K2TiBr4I2 (space group C2/m) was studied in r2SCAN meta-GGA (remark: doubtful), where its hole conductivity effective mass (directional harmonic mean) equals 1.332 m0. Within r2SCAN+D3(BJ), RbPaF6 (space group Cmme) (at 5 GPa) (remark: doubtful: two programs disagree under rVV10) is found to have a hole conductivity effective mass (directional harmonic mean) of 6.798 m0.